SrPd4Pt in Cmmm | r2SCAN+rVV10 (remark: doubtful: it includes the strain energy of another functional's geometry) | formation energy referenced to the P6/mmm phases of SrPt5 and SrPd5 -19.48 meV per atom